Calculated properties

* Ag2PtRhBa8 [P2/m, #10]: r2SCAN meta-GGA average Bader volume per Ba atom 44.3 Å^3, average Bader volume per Rh atom 47.9 Å^3, average Bader volume per Pt atom 49.7 Å^3, average Bader volume per Ag atom 55.5 Å^3
* SnPdRhLa [P-3m1, #164]: r2SCAN meta-GGA bare Drude plasma energy 4.56 eV, minimum unscreened plasma energy over polarizations 3.07 eV, lowest plasmon energy ħω_pl 11.87 eV, quasi-static Q_LSPR (−ε_1/ε_2) at 633 nm 0.07, solar absorptance at zero transmittance 43 %, light transmittance τ_v of a 10 nm layer 35 %